Calculated properties

Crystal, System, Method, Remark, Result
α-cristobalite SiO2(101) with 4.9 single silanols per nm², "band of the O-H stretch of OH bonded to In (2 modes per cell) at the reacting site before the step In-O-H* + HfCl4 → In-O-HfCl3* + HCl (earlier: InMe3 binds at O-H and loses Me as CH4, then H2O replaces the grafted group's Me with OH, releasing CH4 (twice)), 1.6 nm² cell", rev-vdW-DF2, such values missed their lab check in r2SCAN+rVV10, intensity-weighted band center in the harmonic approximation 3678 cm⁻¹
W(110)-(2×1)-O with O in threefold hollows at half-monolayer coverage, "band of the Hf-Cl stretch of Cl bonded to Hf (one mode per cell) at the reacting site after the step HfCl4 → HfCl3* + Cl*, slab model with a cell area of 1.1 nm²", r2SCAN+rVV10, such values missed their lab check in r2SCAN+rVV10; the product may have lower forms, harmonic normal-mode frequency 379 cm⁻¹